Calculated properties

crystal; space group; system; theory; remark; result
triclinic SnHgAg₂S₂TeSe; P1, No. 1; -; TPSSh; -; calculated lowest direct band-gap energy E_dir 0.388 eV
orthorhombic Zn₄YSr; Immm, No. 71; -; HSE06; without LO-TO splitting; highest phonon wavenumber at q = 0 (without LO–TO splitting) 175 cm^-1
monoclinic Pb₂Mg₂Se₃Te; Cm, No. 8; -; r2SCAN+SOC; -; volume per atom 27.0 Å³ per atom
tetragonal NiPd₄; I4/mmm, No. 139; -1% uniaxial strain along [110]; MEAM (force field); without LO-TO splitting; highest phonon wavenumber at q = 0 (without LO–TO splitting) 226 cm^-1